First-principles data

r2SCAN meta-GGA gives interstitial Ga (Gaᵢ) diffusion in orthorhombic TiSi₂ (No. 70) (a is the shortest and c the longest lattice vector) a magnetic moment of Ga in the lowest-energy state of 0.0 μ_B, a relaxation volume in the lowest-energy state of 21.4 Å³, a minimum Ga-Si distance in the ground state of 2.46 Å and a minimum Ga-Ti distance in the ground state of 2.51 Å.
r2SCAN meta-GGA predicts that an extra Ga atom in amorphous Ti37Al27C36 (relaxed from the largest voids, mean over sites) (remark: a learned potential made the glass) has a magnetic moment of Ga at the saddle point of the lowest-barrier hop of 0.0 μ_B and a closest-atom distance from Ga at the transition state of the lowest-barrier diffusion hop of 2.37 Å.